Calculated properties

Task: estimate the r²SCAN+rVV10 result for a Cl atom (in Cl3Zr; bonded to Zr, and to La of the surface; accepting 2 H bonds from O; one of 2 alike) of the adsorbed product of the step O-H* + ZrCl4 → O-ZrCl3* + HCl on hydroxylated (0001) surface of hexagonal La2O3 with 10.0 OH groups per nm² (coverage 0.83 per nm²) (remark: one of several forms of this termination; the surface is metastable, as it has a lower form; the product may have lower forms).
Answer: bond length Cl-Zr 2.52 Å, bond length Cl-La (to the surface) 3.46 Å, shortest hydrogen-bond length from H to its acceptor (accepted from O) 2.47 Å and height above the adsorbate-free surface's top heavy atom 1.6 Å